crystal & space group & case & functional & remark & result \\
\hline
Mo$_{3}$Rh & Pm-3n & cell parameters taken from Nb$_{3}$Rh & DFT-r2SCAN & - & average nearest-neighbor distance ⟨d$_{NN}$⟩ 2.649 Å; mean bond length between the Mo site and its 14 nearest neighbours 2.990 Å \\
YSc2InN4 & P4mm & +2.25% biaxial strain in the (001) plane, other dimensions held & DFT-r2SCAN & - & average nearest-neighbor distance ⟨d$_{NN}$⟩ 2.251 Å; shortest In nearest-neighbour distance 2.299 Å; longest In bond length in the first coordination shell 2.547 Å \\
InVO4 & Cmcm & +1.6% uniaxial strain along [100], other dimensions held & DFT-r2SCAN & - & average nearest-neighbor distance ⟨d$_{NN}$⟩ 1.780 Å; shortest V nearest-neighbour distance 1.659 Å; longest V bond length in the first coordination shell 1.782 Å \\
TaMoRu3Ag3 & P-6m2 & on the lattice of TaMoRu3Pt3 & DFT-r2SCAN & - & average nearest-neighbor distance ⟨d$_{NN}$⟩ 2.724 Å; mean bond length between the Ag site and its 12 nearest neighbours 2.753 Å \\
NiAs-type IrSb & - & +3.6% [1-100] uniaxial strain, lateral dimensions fixed & DFT-PBEsol & - & average nearest-neighbor distance ⟨d$_{NN}$⟩ 2.732 Å; shortest Ir nearest-neighbour distance 2.732 Å; longest Ir bond length in the first coordination shell 2.762 Å \\
PdNiGe$_{2}$Si$_{2}$ & R-3m & cell parameters taken from CoNiGe$_{2}$Si$_{2}$ & DFT-r2SCAN & - & average nearest-neighbor distance ⟨d$_{NN}$⟩ 2.338 Å; mean bond length between the Pd site and its 8 nearest neighbours 2.409 Å \\
ScMoV$_{4}$ & F-43m & cell parameters taken from ScMoCr$_{4}$ & DFT-r2SCAN & - & average nearest-neighbor distance ⟨d$_{NN}$⟩ 2.571 Å; mean bond length between the V site and its 6 nearest neighbours 2.436 Å \\
Y$_{3}$HfAl$_{8}$ & P3m1 & cell parameters taken from Sc$_{3}$HfAl$_{8}$ & DFT-r2SCAN & - & average nearest-neighbor distance ⟨d$_{NN}$⟩ 2.773 Å; mean bond length between the Y site and its 16 nearest neighbours 3.156 Å \\
TaPtAl & F-43m & cell parameters taken from TaPtGa & DFT-r2SCAN & - & average nearest-neighbor distance ⟨d$_{NN}$⟩ 2.607 Å; mean bond length between the Al site and its 4 nearest neighbours 2.607 Å \\
Cr3Si & Pm-3n & -3% biaxial strain in the (111) plane, other dimensions held & DFT-r2SCAN & - & average nearest-neighbor distance ⟨d$_{NN}$⟩ 2.256 Å; shortest Si nearest-neighbour distance 2.436 Å; longest Si bond length in the first coordination shell 2.473 Å \\
Zr2Ni2Sn & Cmmm & +1.5% biaxial strain in the (010) plane, other dimensions held & DFT-r2SCAN & - & average nearest-neighbor distance ⟨d$_{NN}$⟩ 2.582 Å; shortest Ni nearest-neighbour distance 2.468 Å; longest Ni bond length in the first coordination shell 2.741 Å \\
Y$_{2}$BiO$_{2}$ & I4/mmm & (100) plane strained biaxially by +2.4%, remaining dimensions unchanged & DFT-r2SCAN & - & average nearest-neighbor distance ⟨d$_{NN}$⟩ 2.512 Å; shortest Y nearest-neighbour distance 2.231 Å; longest Y bond length in the first coordination shell 2.255 Å \\
Bi$_{4}$Sb$_{2}$S$_{3}$ & P-3m1 & (0001) plane strained biaxially by +2.25%, remaining dimensions unchanged & HSE06+D3 & - & average nearest-neighbor distance ⟨d$_{NN}$⟩ 2.908 Å; shortest S nearest-neighbour distance 2.762 Å; longest S bond length in the first coordination shell 3.034 Å \\
ScHfRuPt & F-43m & cell parameters taken from ScHfRuCo & DFT-r2SCAN & - & average nearest-neighbor distance ⟨d$_{NN}$⟩ 2.743 Å; mean bond length between the Pt site and its 8 nearest neighbours 2.743 Å \\
W$_{2}$CuPd$_{3}$ & Pmm2 & cell parameters taken from W$_{2}$PtPd$_{3}$ & DFT-r2SCAN & - & average nearest-neighbor distance ⟨d$_{NN}$⟩ 2.686 Å; mean bond length between the Cu site and its 12 nearest neighbours 2.741 Å \\
InSiS$_{3}$ & P-31m & (0001) plane strained biaxially by +1%, remaining dimensions unchanged & HSE06+D3 & - & average nearest-neighbor distance ⟨d$_{NN}$⟩ 2.243 Å; shortest In nearest-neighbour distance 2.672 Å; longest In bond length in the first coordination shell 2.672 Å \\
HfPdAgAl & F-43m & cell parameters taken from HfPdAgIn & DFT-r2SCAN & - & average nearest-neighbor distance ⟨d$_{NN}$⟩ 2.869 Å; mean bond length between the Al site and its 8 nearest neighbours 2.869 Å \\
PtAu & R-3m & cell parameters taken from PtPd & DFT-PBEsol & - & average nearest-neighbor distance ⟨d$_{NN}$⟩ 2.749 Å; mean bond length between the Au site and its 12 nearest neighbours 2.751 Å \\
SrZrSi$_{2}$O$_{7}$ & C2 & (001) plane strained biaxially by +2%, remaining dimensions unchanged & DFT-r2SCAN & - & average nearest-neighbor distance ⟨d$_{NN}$⟩ 1.751 Å; shortest Zr nearest-neighbour distance 2.091 Å; longest Zr bond length in the first coordination shell 2.181 Å \\
CsCu2BiCl6 & R-3 & -3% uniaxial strain along [0001], other dimensions held & DFT-r2SCAN & - & average nearest-neighbor distance ⟨d$_{NN}$⟩ 2.385 Å; shortest Cu nearest-neighbour distance 2.215 Å; longest Cu bond length in the first coordination shell 2.215 Å \\
wurtzite BeO & P6$_{3}$mc & applied [1-100]–[11-20] shear of +6.75% & DFT-r2SCAN & - & average nearest-neighbor distance ⟨d$_{NN}$⟩ 1.624 Å; shortest Be nearest-neighbour distance 1.624 Å; longest Be bond length in the first coordination shell 1.665 Å \\
Sr$_{2}$ZnO$_{3}$ & Imm2 & cell parameters taken from Sr$_{2}$CdO$_{3}$ & DFT-HSE06 & - & average nearest-neighbor distance ⟨d$_{NN}$⟩ 2.214 Å; mean bond length between the Zn site and its 6 nearest neighbours 2.502 Å \\
wurtzite CdO & - & (10-10) plane strained biaxially by +4.5%, remaining dimensions unchanged & DFT-r2SCAN & - & average nearest-neighbor distance ⟨d$_{NN}$⟩ 2.255 Å; shortest O nearest-neighbour distance 2.255 Å; longest O bond length in the first coordination shell 2.271 Å \\
Nb$_{5}$Ag & Cmmm & +3% [100] uniaxial strain, lateral dimensions fixed & DFT-r2SCAN & - & average nearest-neighbor distance ⟨d$_{NN}$⟩ 2.788 Å; shortest Nb nearest-neighbour distance 2.759 Å; longest Nb bond length in the first coordination shell 3.384 Å \\
MgCuO2 & Cmme & +3% uniaxial strain along [010], other dimensions held & DFT-r2SCAN & - & average nearest-neighbor distance ⟨d$_{NN}$⟩ 2.036 Å; shortest Cu nearest-neighbour distance 1.945 Å; longest Cu bond length in the first coordination shell 2.118 Å \\
ZrNiGe & Pnma & cell parameters taken from TiNiGe & DFT-r2SCAN & - & average nearest-neighbor distance ⟨d$_{NN}$⟩ 2.422 Å; mean bond length between the Zr site and its 11 nearest neighbours 2.765 Å \\
Sn3Ge5 & P-4m2 & +1.5% biaxial strain in the (110) plane, other dimensions held & DFT-r2SCAN & - & average nearest-neighbor distance ⟨d$_{NN}$⟩ 2.619 Å; shortest Ge nearest-neighbour distance 2.551 Å; longest Ge bond length in the first coordination shell 2.664 Å \\
CsPbBr3 & R-3c & +3% biaxial strain in the (0001) plane, other dimensions held & DFT-HSE06 & - & average nearest-neighbor distance ⟨d$_{NN}$⟩ 3.221 Å; shortest Pb nearest-neighbour distance 3.064 Å; longest Pb bond length in the first coordination shell 3.064 Å \\
MgHgO$_{2}$ & Pmmn & - & DFT-r2SCAN & doubtful: two programs disagree under PBEsol & average nearest-neighbor distance ⟨d$_{NN}$⟩ 2.105 Å; lattice parameter b 4.174 Å; c-axis lattice parameter 7.406 Å; mean bond length between the Hg site and its 6 nearest neighbours 2.566 Å \\
AgAlS2 & P3m1 & +3% biaxial strain in the (0001) plane, other dimensions held & DFT-r2SCAN & - & average nearest-neighbor distance ⟨d$_{NN}$⟩ 2.454 Å; shortest Ag nearest-neighbour distance 2.457 Å; longest Ag bond length in the first coordination shell 2.747 Å \\
ScAu$_{5}$ & F-43m & cell parameters taken from YAu$_{5}$ & DFT-PBEsol & - & average nearest-neighbor distance ⟨d$_{NN}$⟩ 2.872 Å; mean bond length between the Sc site and its 16 nearest neighbours 3.222 Å \\
MnFePt & Imm2 & cell parameters taken from MnFeNi & DFT-PBEsol & doubtful & average nearest-neighbor distance ⟨d$_{NN}$⟩ 2.417 Å; mean bond length between the Pt site and its 12 nearest neighbours 2.471 Å \\